GW (G0W0@PBEsol) run on Si₃C₅ (P4̄3m) finished: computed minimum vertical band gap = 2.206 eV
PET-MAD-S 1.6+D3(BJ) (machine-learned potential) run on ordered Sc₀.₃₇₅In₀.₁₂₅Al₀.₅N (R3̄m) finished: Voigt–Reuss–Hill shear modulus = 172.1 GPa, modulus of elasticity (Hill average) = 413.0 GPa, elastic stiffness c11 = 470.3 GPa, elastic stiffness c12 = 118.2 GPa, elastic stiffness c13 = 87.09 GPa, elastic stiffness c33 = 538.4 GPa